Calculated properties

When a neutral Sr interstitial (Sr_i) in SrCa8Pd6 (R-3) (supercell of 30 atoms) is calculated with DFT (LDA), the mean density of states in a window of roughly ±0.4 eV centred on E_F is 0.455 states/eV per atom.
When a neutral Ru vacancy (site 3 of 3) in Ru7IrSi8 (Fmmm) (32-atom cell) is calculated with HISS (remark: doubtful), the mean density of states in a window of roughly ±0.4 eV centred on E_F is 0.118 states/eV per atom.